BaP4Te2 (Pnma), S on P's site, site 4c at 0.1 0.25 0.67; DD-RSH-CAM; ε(+1/-1) − E$_v$ 1.04 eV; E$_c$ − ε(+1/-1) 0.68 eV
Sn$_2$MgO$_3$(001) surface (Pnma), outermost layer Sn, subsurface O, from the bulk band edges; hybrid DFT (HSE06); electron affinity χ 3.15 eV